Computed values

## MoOBr<sub>3</sub>/Mo(321)
rev-vdW-DF2 results
remark: this method missed its lab check on binding energies; some starts fell apart, so it may be short-lived
harmonic ΔG<sub>ads</sub> at 200 °C, 10 Pa: -5.30 eV
harmonic ΔG<sub>ads</sub> at 300 °C, 10 Pa: -4.99 eV
harmonic ΔG<sub>ads</sub> at 400 °C, 10 Pa: -4.69 eV